Calculated properties

cubic SrTiO3 in Pm-3m, Ni on Ti's site by DFT-r2SCAN (remark: this charge state isn't settled) -> net atomic charge of Ni from Bader analysis, defect charge state +2 1.55 e